Computed values

MACE-MPA-0 (machine-learned potential) predicts that Ti₂MnIn in Cmmm, orthorhombic (remark: doubtful: it relaxed to a cell whose proportions differ from the given one's by over 8%) has an average volume per atom of 16 A^3/atom.

HSE06 gives full-Heusler MnCo₂Sn (+3% [110] uniaxial strain) a magnetization M of 1.9 Bohr magnetons per atom. As measured, unstrained MnCo2Sn (Fm-3m) has a saturation moment per atom of 1.27 μB.

HSE06 gives gamma-triphosphorus pentanitride (at a pressure of 4 GPa) a calculated bandgap energy of 4.2 eV. In experiments on P3N5 (amorphous), the optical gap is 5.1 eV (film, approximate value).

r2SCAN gives CuGeNS in P6₃mc, hexagonal a density of states within about 0.2 eV of the Fermi energy of 0.110 states/eV per atom.

r2SCAN predicts that Al6P3AsSb2 in P3m1 (+0.5% uniaxial strain along [0001]) has an a of 4.041 angstrom, a c-axis lattice parameter of 20.16 angstrom, a volumetric mass density of 3.338 g/cm^3, a mean NN distance of 2.453 angstrom, a minimum first-shell distance around Sb of 2.573 angstrom and a longest Sb–X distance (X = first-shell neighbor) of 2.672 angstrom.

PET-MAD-S 1.6 (machine-learned potential) gives Sc₂Pd₂AgAu in Amm2, orthorhombic a lowest optical phonon frequency at Γ (imaginary shown as negative) of 27.34 1/cm.

r2SCAN predicts that Ga₂SbP in I4̄2d, tetragonal (remark: without LO-TO splitting) has an ω_max(Γ) of 355 1/cm.

r2SCAN gives ScSbO₄ in Cmmm, orthorhombic an a of 6.612 angstrom, a cell parameter along the b axis of 6.887 angstrom, a c-axis lattice parameter of 3.138 angstrom, a volumetric mass density of 5.362 g/cm^3 and a mean NN distance of 1.996 angstrom.